At the r2SCAN+rVV10 level, SrAs2Se4 in P1 shows a Pugh ratio (K/G) of 2.49, a longitudinal acoustic velocity of 2.73 km/s, a v$_t$ of 1.40 km/s, a mean acoustic wave velocity of 1.56 km/s, a θ$_{Debye}$ of 152 K and a minimum lattice thermal conductivity of 0.33 W/(m K).
At the r²SCAN level, Ti$_4$C$_2$SbSe in P$\bar{6}$m2 (remark: metallic, and in good metals electrons carry most of the heat) shows a Pugh ratio (K/G) of 1.81, a longitudinal acoustic velocity of 6.71 km/s, a v$_t$ of 3.78 km/s, a mean acoustic wave velocity of 4.21 km/s, a θ$_{Debye}$ of 518 K and a minimum lattice thermal conductivity of 1.4 W/(m K).